Computed values

Compound	Case	Functional	Remark	Result
gas-phase insertion reaction of SiF2 with GeH4 giving GeH3SiHF2	-	transition-state theory with Eckart tunneling on CCSD(T)//ωB97X-D3(BJ)	the same calculation in ωB97M-V missed its lab check on rates; may be far slower at low pressure; its basis overbinds saddles with such heavy atoms, so the barrier is probably too low	log10 of the high-pressure-limit rate constant (cm³ molecule⁻¹ s⁻¹) at 100 °C -31.9; log10 of the high-pressure-limit rate constant (cm³ molecule⁻¹ s⁻¹) at 200 °C -27.8; log10 of the high-pressure-limit rate constant (cm³ molecule⁻¹ s⁻¹) at 300 °C -25.1; log10 of the high-pressure-limit rate constant (cm³ molecule⁻¹ s⁻¹) at 400 °C -23.2
protolytic elimination of HCl from VOCl3 + HCOOH to form VO(HCOO)Cl2 in the gas phase	-	transition-state theory with Eckart tunneling on ωB97M-V//ωB97X-D3(BJ)	this method missed its lab check on rates	log10 of the high-pressure-limit rate constant (cm³ molecule⁻¹ s⁻¹) at 100 °C -19.1; log10 of the high-pressure-limit rate constant (cm³ molecule⁻¹ s⁻¹) at 200 °C -18.1; log10 of the high-pressure-limit rate constant (cm³ molecule⁻¹ s⁻¹) at 300 °C -17.4; log10 of the high-pressure-limit rate constant (cm³ molecule⁻¹ s⁻¹) at 400 °C -16.9
the gas-phase oxygen transfer IrH(PF3)3 + N2O → IrH(O)(PF3)3 + N2	-	transition-state theory with Eckart tunneling on r²SCAN-D4//ωB97X-D3(BJ)	the same calculation in ωB97M-V missed its lab check on rates; needs a change of spin, so may be far slower; strong spin-orbit coupling is left out; a far lower saddle may exist	log₁₀ k∞ at 100 °C (singlet PES, k∞ in cm³ molec⁻¹ s⁻¹) -32.5; log₁₀ k∞ at 200 °C (singlet PES, k∞ in cm³ molec⁻¹ s⁻¹) -28.6; log₁₀ k∞ at 300 °C (singlet PES, k∞ in cm³ molec⁻¹ s⁻¹) -25.9; log₁₀ k∞ at 400 °C (singlet PES, k∞ in cm³ molec⁻¹ s⁻¹) -24.1
gas-phase protolysis Ru(dmpd)2 + N2H4 → Ru(NH2NH)(dmpd) + Hdmpd	Hdmpd: 2,4-dimethyl-1,3-pentadiene, dmpd: 2,4-dimethylpentadienyl	transition-state theory with Eckart tunneling on r²SCAN-D4//ωB97X-D3(BJ)	the same calculation in ωB97M-V missed its lab check on rates	log10 of the high-pressure-limit rate constant (cm³ molecule⁻¹ s⁻¹) at 100 °C -21.1; log10 of the high-pressure-limit rate constant (cm³ molecule⁻¹ s⁻¹) at 200 °C -18.2; log10 of the high-pressure-limit rate constant (cm³ molecule⁻¹ s⁻¹) at 300 °C -17.3; log10 of the high-pressure-limit rate constant (cm³ molecule⁻¹ s⁻¹) at 400 °C -16.8